DFT results

r2SCAN+D3(BJ) run on MgSnAs2 in Pna21 finished: directionally averaged hole effective mass (harmonic mean) = 0.263 m0